First-principles data

Mg₂Mn₂SbSn in P4mm
functional: r²SCAN
heat of formation: -0.2 eV per atom

N₅Sc₂TaZr in Cm
functional: r²SCAN
heat of formation: -1.8 eV per atom

GeLuMo in Pnma
functional: r²SCAN
heat of formation: -0.6 eV per atom

Bi4As2S3 in C2/m
functional: r2SCAN+rVV10
heat of formation: -0.2 eV per atom

In₇MgNa₂ in P4̄m2
functional: r²SCAN
heat of formation: -0.2 eV per atom

Nb3V2N6 in P63/mcm
functional: r²SCAN
heat of formation: -1.2 eV per atom

MnAl3N4 in Pm
functional: r²SCAN
heat of formation: -1.3 eV per atom

RhVS4 in C2221
functional: r2SCAN+rVV10
heat of formation: -0.8 eV per atom

ReBe2 in P6/mmm
functional: r²SCAN
heat of formation: -0.2 eV per atom

Rh4O3 in P2/c
functional: r²SCAN
heat of formation: -0.5 eV per atom

Cu₂Mo₂O₅ in P1̄
functional: r²SCAN
heat of formation: -1.6 eV per atom

AlBiV₃ in I4/mmm
functional: r2SCAN+rVV10
heat of formation: 0.0 eV per atom

Al₅GaMn₃ in P4/nmm
functional: r²SCAN
heat of formation: -0.2 eV per atom

CoPd₂Sb in I4/mmm
functional: r²SCAN
heat of formation: -0.1 eV per atom

BiCs₂In in I4₁cd
functional: r2SCAN+rVV10
heat of formation: -0.4 eV per atom

BHf₂NaO₆ in P2₁/c
functional: r²SCAN
heat of formation: -3.2 eV per atom